Calculated properties

Compound	Symmetry	Case	Theory	Remark	Surface energy σ [J/m^2]
Ga$_2$Ba$_3$	C2/c, #15	(1 1 0) facet, 12.3-Å-thick slab	r2SCAN+SOC	doubtful: it includes the strain energy of another functional's geometry	0.41
Co$_7$Ti$_5$	P-3m1, #164	(10-10) facet, 8.2-Å-thick slab	MEAM (force field)	-	2.73
Rh$_3$Ir	Pm-3m, #221	(1 1 1) facet, 8.8-Å-thick slab	optB88-vdW	doubtful: it includes the strain energy of another functional's geometry	2.36
Sc$_5$CN$_4$	I4/m, #87	(0 0 1) facet, 6.7-Å-thick slab	DFT (PBEsol)	-	1.38
BiGaPt$_2$Zr$_2$	I-42d, #122	(1 1 0) facet, 6.7-Å-thick slab	DFT-LDA	doubtful: it includes the strain energy of another functional's geometry	1.79
Au5BiS4	P-1	(100) surface, 8.1 Å film	r2SCAN meta-GGA	-	0.19
W$_6$Ta	I4/mmm, #139	(1 0 0) facet, 7.9-Å-thick slab	PET-OMAD-S (machine-learned potential)	-	4.13
Ni$_2$Mn$_3$	P4/mmm, #123	(1 0 1) facet, 10.8-Å-thick slab	DFT (PBEsol)	doubtful	2.49
BiMgCs	P4/nmm, #129	(1 0 0) facet, 12.5-Å-thick slab	DFT (PBEsol)	-	0.37
ScYSi	I4/mmm, #139	(0 0 1) facet, 7.6-Å-thick slab	r2SCAN meta-GGA	-	0.98
YAu4Sn	P4/mmm	(101) surface, 13.5 Å film	HSE06 hybrid DFT	doubtful: it includes the strain energy of another functional's geometry	1.02
GaCr$_2$V$_2$Se$_8$	Imm2, #44	(1 1 0) facet, 10.1-Å-thick slab	DFT (PBEsol)	-	0.37